| formula | symmetry | system | theory | remark | result |
|---|---|---|---|---|---|
| AuCaBa2 | R3m, no. 160 | - | HSE06 | - | density of states within about 0.4 eV of the Fermi level 0.944 states/eV per atom |
| RePuB2 | Pnma, no. 62 | - | PBEsol | - | density of states within about 0.4 eV of the Fermi level 1.416 states/eV per atom; largest spin moment on one atom 3.971 μB |
| Cu3Cd2Si | P6_3/mmc, no. 194 | - | PBEsol+D3(BJ) | doubtful | density of states within about 0.4 eV of the Fermi level 0.226 states/eV per atom |
| In8IrO8 | I4/mmm, no. 139 | - | r2SCAN+D3(BJ)-ATM | - | density of states within about 0.4 eV of the Fermi level 0.265 states/eV per atom; spin polarisation near the Fermi level -24.73 %; largest spin moment on one atom 0.046 μB |
| Ag2Au2ZrScMg2 | P-4m2, no. 115 | Ta_Zr, 1 of 4 replaced | r2SCAN+rVV10 | - | density of states within about 0.4 eV of the Fermi level 0.493 states/eV per atom |
| NiBa3O5 | I4/mcm, no. 140 | N_O (next to 6 Ba), 1 of 20 replaced | HSE06 | - | density of states within about 0.4 eV of the Fermi level 0.146 states/eV per atom; spin polarisation near the Fermi level -85.74 %; net spin moment of the cell 13 μB; largest spin moment on one atom 2.057 μB |
| PbSrSi | Pnma, no. 62 | - | PBEsol | - | density of states within about 0.4 eV of the Fermi level 0.539 states/eV per atom |
| ZnTi2N | P6_3/mmc, no. 194 | Sb_Zn, 1 of 8 replaced | r²SCAN | - | density of states within about 0.4 eV of the Fermi level 0.446 states/eV per atom |
| Ti2Hf3Se9Te | P3m1, no. 156 | Te_Ti^0 (next to 6 Se), 45-atom supercell | r2SCAN+SOC | - | density of states within about 0.4 eV of the Fermi level 0.213 states/eV per atom |
| Mn6GeSi | P4/mmm | neutral Ge-on-Mn antisite (next to 8 Mn and 4 Si), 32-atom cell | PBEsol | - | density of states within about 0.4 eV of the Fermi level 1.029 states/eV per atom; spin polarisation near the Fermi level 39.68 %; net spin moment of the cell 39.81 μB; largest spin moment on one atom 1.851 μB |
| HfNiP2 | P4/nmm, no. 129 | P_i^0, 32-atom supercell | r2SCAN+SOC | doubtful: the average over energy may be far from the value at the Fermi level itself, and can even change the other way | density of states within about 0.4 eV of the Fermi level 0.375 states/eV per atom |
| W13Ta3 | Amm2, no. 38 | Hf_Ta (next to 2 Ta and 6 W), 1 of 6 replaced | HISS | - | density of states within about 0.4 eV of the Fermi level 0.284 states/eV per atom |